zb-ZnO:Cd with Cd on 33.3% of cation sites, stress-free, one quasi-random Zn32Cd16O48 cell; PBEsol (remark: not checked against measurements); unit-cell parameter a 4.707 Å
wurtzite Al0.75Sc0.25N with Si on 4.17% of the cation sites and C on 4.17% of the anion sites, stress-free, one quasi-random Al34Sc12Si2C2N46 cell; r2SCAN+rVV10 (remark: not checked against measurements); unit-cell parameter a 3.222 Å; lattice parameter c 4.987 Å